Simulation summary

Calculations on TiMoPtSi3 (titanium molybdenum platinum silicide) in Amm2, No. 38 (+2.4% strain applied along the [001] axis) with PET-OMAD-S (machine-learned potential) yield an atomic volume of 14.3 Å³/atom.